ZrPd3Si2 (space group P6/mmm) was studied in HSE, where its calculated band-gap energy equals 0.0 eV.
Within HSE, BaMnSO (space group P2_1/m) is found to have a unit-cell edge length a of 4.089 Å, a length of lattice vector b of 6.158 Å, a c of 6.791 Å, a ρ of 4.894 g cm⁻³, a nearest-neighbor distance averaged over all atoms of 2.330 Å and a conventional unit cell angle β of 107.5 deg.
ScNi3B2 (space group P6/mmm) was studied in MS-B86bl, where its density of states N(E) averaged over approximately EF ± 0.4 eV equals 0.536 states/eV per atom.
Within PBEsol+DMFT, Cr2SiMoC4 (space group P3m1) is found to have a largest screened d-shell local moment in the paramagnetic phase of 1.541 μB and a largest equal-time local magnetic moment of any d shell of 2.335 μB.